Calculated properties

We ran r²SCAN on Ti at the coincidence interface of W(001) with TiN(001) (one solute atom per 0.80 nm², matched at 8:9 surface cells, rotated by 45°, TiN strained by -0.2% and -0.2%) (remark: this method missed its lab check; an idealized interface, with no sites tried inside the TiN) and found that its Rice-Wang change in the work of separation per solute atom (negative if embrittling) (solute on the W fracture surface) is -0.64 eV and its change in the work of separation per area (solute on the W fracture surface) is -0.13 J/m².

We ran LAK on r2SCAN geometries on a Ga atom (bonded to 4 O; 3.34 Å from the defect) at an O vacancy (charge +2; the missing O was bonded to 1 Ga and 2 Zn; nearest metals Zn at 2.1 Å, Zn at 2.1 Å, Ga at 2.5 Å, Zn at 2.9 Å and Zn at 3.3 Å) in amorphous ternary oxide containing gallium and zinc in a mole ratio of 1 to 2 (remark: such values missed their lab check; a learned potential made the glass; includes a lasting rearrangement of the glass) and found that its quadrupole coupling C_Q of ⁷¹Ga is 8.1 MHz.

We ran ωB97M-V/SMD//B3LYP-D4 on Si–Si bond cleavage by HF in water at the (100)-like SiH2-Si edge site of the H-terminated Si10 cage cluster (3 further explicit waters, etchant at 1 mol/L, associative path) (remark: this method missed its lab check; rough, as its top isn't a saddle) and found that its Gibbs energy barrier at 25 °C (largest rise from the reactants or any minimum reached first) is 94.0 kJ/mol, its log10 of the Eyring rate per bond in s⁻¹ (25 °C, 1 mol/L of etchant) is -3.7 and its log10 of the second-order Eyring rate constant per bond in L mol⁻¹ s⁻¹ (25 °C, dilute limit) is -3.7.

We ran r²SCAN on substitutional N on an O site with added H near the amorphous Al2O3/amorphous In3GaZn2O8 interface (2.4 Å into the amorphous In3GaZn2O8 from interface 1) (remark: one site in one model; shallow levels aren't counted; the passivant doesn't stay bonded at the defect; includes a wider rearrangement of the stack; a more oxidized form may be more stable; its depth differs with its charge) and found that its stable charge with the Fermi level at the VBM of amorphous In3GaZn2O8 is 6 e and its stable charge with the Fermi level at the CBM of amorphous In3GaZn2O8 is 0.00 e.

When the conversion of adsorbed Si2H6 and adsorbed chlorine into adsorbed SiH3SiH2 and adsorbed HCl on Si/Ti-terminated Ti5Si3(0001) is calculated with optB88-vdW//rev-vdW-DF2 (remark: not checked against measurements; the program warned about an electronic state), the reaction energy (each species adsorbed separately) is 2.30 eV.

We ran PBE0-D3(BJ)//ωB97X-D3(BJ) on the gas-phase dissociative ionization e⁻ + RhCp(vtms) → Rh(vtms) + Cp⁺ + 2 e⁻ (vtms: vinyltrimethylsilane) (remark: not checked against measurements) and found that its thermochemical threshold energy at 0 K is 11.75 eV.

When the reaction N2H4* → 2 NH2* on Rh(111) precovered with 1.3 hfac per nm² (1.57 nm² cell, hfac: hexafluoroacetylacetonate) is calculated with harmonic transition-state theory on rev-vdW-DF2 (remark: this method missed its lab check on clean surfaces' barriers), the log10 of the forward rate constant in s⁻¹ (200 °C) is 8.3, the log10 of the forward rate constant in s⁻¹ (300 °C) is 9.3, the log10 of the forward rate constant in s⁻¹ (400 °C) is 10.0 and the log10 of the backward rate constant in s⁻¹ (300 °C, per site at unit coverages) is -1.4.

We ran r²SCAN on a Mo_Ga center in zincblende GaAs (net spin 1 μB at charge 0 and 0 μB at charge -1) (remark: the spin is unsure; one charge would lose its carrier to a band; this method missed its lab check) and found that its transition level above valence band (0/-1) is 1.01 eV and its transition level below conduction band (0/-1) is -0.06 eV. Experiment gives GaAs (F-43m) a defect level below the conduction band of 0.806 eV (for Mo, acceptor, substitutional, Ga site uncertain, luminescence).

When a substrate-free film of 2 cation layers cut parallel to (0001) from a wurtzite-type AlN crystal (P63mc) (2×2 cell, with 3 × (F⁻ added on the positive face and H⁺ added on the negative face) per 33 Å² cell) is calculated with r2SCAN+rVV10 (remark: not checked against measurements), the polar displacement of the cations relative to the anions in the film's middle (in-plane magnitude) is 0.000 Å.

We ran rev-vdW-DF2 on the reaction H2* → 2 H* on Ru(0001) precovered with 2.5 (MeCp) per nm² (1.59 nm² cell) (remark: this method missed its lab check on clean surfaces' barriers; the clean surface's cell may differ in width) and found that its energy of the transition state less that on the clean surface, both relative to the gas is 0.13 eV.

We ran PBE0-D3(BJ)//ωB97X-D3(BJ) on the gas-phase ion-pair formation e⁻ + NbO(OH)(OiPr)2 → NbO(OiPr)2⁺ + OH⁻ + e⁻ (remark: not checked against measurements) and found that its thermochemical threshold energy at 0 K is 10.25 eV.

When the 18 In atoms in amorphous multicomponent oxide with In, Ga and Zn cations in a mole ratio of 1:2:1 (defect-free, quenched sample 8) is calculated with r²SCAN (remark: not checked against measurements; a learned potential made the glass), the mean initial-state In 1s binding-energy shift (of the 7 bonded to 5 O, relative to the mean of all) is 0.14 eV and the mean initial-state In 1s binding-energy shift (of the 11 bonded to 6 O, relative to the mean of all) is -0.09 eV.